compound	space group	system	theory	result
SrZnIn3	I4mm	(110) surface	r²SCAN	work function φ 3.65 eV
ZrRu3B	Pm-3m	-	r²SCAN	total magnetic moment per atom 0.00 μB per atom
La$_{3}$O$_{3}$Se	R$\bar{3}$, No. 148	-	r2SCAN+rVV10	bulk modulus 87 GPa
BaGeN2	Cmce	no spin	r2SCAN+rVV10	modulus of rigidity (G) 31.7 GPa; E-modulus 86.4 GPa